Crystal; Case; Method; Remark; Initial-state O 1s binding-energy shift (relative to its element's mean in the defect-free film) [eV]; Initial-state O 1s binding-energy shift (relative to the same atom without the defect) [eV]
amorphous InGaZnO4 (cooled at 3 K/ps); "O atom (bonded to 2 In and 1 Zn; 3.66 Å from the defect) at an O vacancy holding one H (charge -1; as H on metal; the missing O was bonded to 2 In and 1 Zn; nearest metals In at 1.8 Å, In at 1.8 Å, Zn at 2.0 Å, Ga at 3.0 Å and Ga at 3.4 Å)"; r2SCAN; "not checked against measurements; a learned potential made the glass; metals trap two of the electrons, and in HSE06 such forms are almost never as stable as charge +1; without the cell's charged background, about 0.2 eV higher per unit of positive charge; with the core hole its sign may differ"; -0.43; -0.29